Computed values

Q: What does r²SCAN give for HfWGa (Pmmn)?
A: The interband ε_2 at 0.5 eV is 50, the interband ε_2 at 0.75 eV is 44, the interband ε_2 at 1 eV is 31, the interband ε_2 at 1.25 eV is 26, the interband ε_2 at 1.5 eV is 22 and the interband ε_2 at 2 eV is 18.

Task: estimate the r2SCAN+rVV10 result for Sr₆Te₅Se (C2/m, #12).
Answer: effective mass of holes in a direction inclined at 8° to [101̄] 0.71 m₀ and hole mass transverse to that direction 0.70 m₀